Computed values

SnHgSe (space group Cmme) | HSE06 hybrid DFT | theoretical band gap 0.0 eV